ordered Sn0.2Si0.8C (R3m, No. 160), substitutional P on the C site (P_C) (site 5 of 5), substituted fraction x = 1/15 by DFT (PBE) → lattice parameter a 3.237 Å, c 39.83 Å, ⟨d_NN⟩ (dopant site, 4-fold coordination) 2.221 Å, volume change per atom 3.783 %
ordered NiZr0.5Ti0.5O3 (R3, No. 146), substitutional Sb on the Ni site (Sb_Ni) (site 1 of 2), substituted fraction x = 1/8 by DFT (PBE) → lattice parameter a 5.270 Å, c 14.12 Å, ⟨d_NN⟩ (dopant site, 6-fold coordination) 2.247 Å, volume change per atom 3.932 %
lithium disilicate (Li2Si2O5) (Ccc2, No. 37), substitutional Cd on the Li site (Cd_Li), doped with 25% cadmium by DFT (PBEsol) → lattice parameter a 5.956 Å, lattice constant b 14.81 Å, c 4.933 Å, ⟨d_NN⟩ (dopant site, 4-fold coordination) 2.433 Å, volume change per atom 5.870 %
ordered Hf0.5Zr0.5SiO4 (Cm, No. 8) by DFT (PBEsol) → lattice parameter a 12.12 Å, lattice constant b 3.741 Å, c 6.438 Å
tantalum (Ta) (Im-3m, No. 229), Mo on a lattice site (Mo_Ta), doped with 3.12% molybdenum by DFT (PBE) → lattice parameter a 3.314 Å, ⟨d_NN⟩ (dopant site, 8-fold coordination) 2.818 Å, volume change per atom -0.336 %
FeCoNi (I4mm, No. 107) by DFT (PBE) → lattice parameter a 2.492 Å, c 10.85 Å, ρ 8.551 g/cm³, mean nearest-neighbor separation 2.487 Å, shortest interatomic distance d_min 2.484 Å
zirconia (ZrO2) (Ccce, No. 68), ε_biaxial = +2%, strain plane (110) by DFT (PBEsol) → lattice parameter a 5.030 Å, lattice constant b 5.174 Å, c 5.280 Å
Ga5NP4 (R3m, No. 160) by DFT (PBE) → lattice parameter a 3.779 Å, c 46.17 Å